An O atom (bonded to 2 In and 2 Zn; 3.58 Å from the defect) at an O vacancy (charge +2; the missing O was bonded to 2 In and 2 Zn; nearest metals Zn at 2.2 Å, Zn at 2.2 Å, Ga at 2.7 Å, In at 2.8 Å and In at 2.9 Å) in amorphous In-Ga-Zn oxide (In:Ga:Zn = 1:1:4) was studied in HSE06 on r2SCAN geometries (remark: such values missed their lab check; a learned potential made the glass), where its ¹⁷O quadrupolar coupling constant C_Q equals 1.93 MHz.